Simulation summary

(010) Zr3MoC2N2 surface in Cm, 4.8 Å film
functional: r²SCAN
specific surface energy: 2.9 J m⁻²

(100) VAlO3 surface in P21/m, 14.7 Å film
functional: HSE06
remark: not the ground state
specific surface energy: 1.6 J m⁻²